Relaxed structures from a DFT study of the aqueous cleavage of the Si-C bond of SiF3-CH=CH2 (a cluster model of a low-k film, as made or after a plasma) by HF2⁻; 3 further explicit waters

They can include metastable forms and fragments. Learned potentials proposed many of the starting structures.

The reactants' complex (2 C, 5 F, 10 H, 3 O and 1 Si atoms, charge -1, singlet), relaxed in B3LYP-D4 in a continuum of water:
21
pbc="F F F"
C -1.385 0.995 -0.522
C -0.193 1.287 -1.065
Si 0.398 0.514 -2.597
F -0.045 1.375 -3.881
F 1.985 0.449 -2.75
F -0.209 -0.93 -2.897
F 1.497 -1.331 -0.542
F 2.41 0.134 0.953
O -0.839 -2.353 0.183
O 0.51 1.141 2.538
O -1.439 -0.893 2.512
H -1.737 1.499 0.385
H -2.055 0.243 -0.951
H 0.444 2.047 -0.596
H 1.241 0.789 1.974
H 1.962 -0.585 0.215
H 0.025 -1.971 -0.111
H 0.901 1.242 3.419
H -1.472 -2.071 -0.494
H -0.762 -0.18 2.532
H -1.238 -1.402 1.695

The products' complex (2 C, 5 F, 10 H, 3 O and 1 Si atoms, charge -1, singlet), relaxed in B3LYP-D4 in a continuum of water:
21
pbc="F F F"
C -2.448 -0.477 0.682
C -2.461 -1.549 -0.119
Si 1.727 -0.786 -1.066
F 0.726 -2.032 -1.602
F 2.797 -1.908 -0.399
F 2.582 -0.711 -2.508
F 0.576 0.355 -1.642
F 2.595 0.474 -0.358
O -0.186 2.595 -0.314
O 0.526 1.318 1.98
O 0.733 -0.864 0.56
H -2.526 -0.571 1.77
H -2.355 0.537 0.281
H -2.382 -1.452 -1.207
H -2.552 -2.564 0.282
H 0.108 1.839 -0.868
H -0.209 -1.094 0.428
H 1.366 1.653 2.33
H 0.364 3.342 -0.593
H 0.291 1.924 1.231
H 0.728 -0.028 1.133

An intermediate (2 C, 5 F, 10 H, 3 O and 1 Si atoms, charge -1, singlet), relaxed in B3LYP-D4 in a continuum of water:
21
pbc="F F F"
C -1.398 0.052 -2.097
C -0.771 -1.094 -1.781
Si -0.803 -1.959 -0.13
F 0.433 -1.786 0.962
F -2.053 -2.923 0.334
F -0.007 -3.329 -0.752
F -1.604 -0.655 0.679
F 0.787 1.755 2.992
O 2.446 0.176 1.334
O 1.353 1.625 -0.778
O -0.642 1.837 1.06
H -1.989 0.611 -1.366
H -1.346 0.476 -3.106
H -0.205 -1.592 -2.578
H 2.018 0.715 2.029
H 1.855 1.093 -0.114
H 1.849 -0.588 1.237
H 0.018 1.87 0.316
H 0.976 0.966 -1.384
H 0.143 1.8 2.182
H -1.059 0.951 0.962

An intermediate (2 C, 5 F, 10 H, 3 O and 1 Si atoms, charge -1, singlet), relaxed in B3LYP-D4 in a continuum of water:
21
pbc="F F F"
C 1.056 2.73 -0.823
C 0.198 2.079 -1.624
Si -0.713 0.434 -1.297
F -2.246 1.114 -1.647
F -0.515 -0.086 -2.92
F -1.518 -1.09 -0.982
F 0.808 -0.413 -0.88
F -0.938 0.776 0.406
O 0.29 0.168 2.666
O 1.114 -1.766 1.213
O -1.078 -2.998 0.801
H 1.334 2.337 0.164
H 1.526 3.682 -1.102
H -0.016 2.56 -2.593
H -1.332 -2.354 0.094
H 0.968 0.823 2.894
H 0.875 -1.054 1.915
H 0.283 -2.374 1.137
H 1.084 -1.242 0.342
H -1 -3.858 0.36
H -0.182 0.534 1.878

An intermediate (2 C, 5 F, 10 H, 3 O and 1 Si atoms, charge -1, singlet), relaxed in B3LYP-D4 in a continuum of water:
21
pbc="F F F"
C -1.724 -0.897 2.069
C -0.543 -1.504 1.88
Si 0.778 -1.048 0.609
F 1.052 -2.621 0.024
F 0.791 0.651 0.89
F 2.095 -1.212 1.665
F -0.299 -0.778 -0.71
F 1.694 1.514 -2.416
O -2.101 1.086 -1.451
O 0.132 2.507 -0.915
O 2.23 -0.559 -0.763
H -2.441 -1.22 2.835
H -2.035 -0.038 1.461
H -0.317 -2.357 2.538
H -0.765 2.16 -1.169
H 0.989 1.998 -1.795
H -2.805 1.196 -0.793
H 0.356 1.966 -0.121
H -1.571 0.322 -1.134
H 2.017 0.165 -1.402
H 2.466 -1.332 -1.302
